formula & space group & functional & net magnetic moment [μB per atom] \\
\hline
Fe2P-type Pt₂Ge & P6̄2m, #189 & r²SCAN & 0.00 \\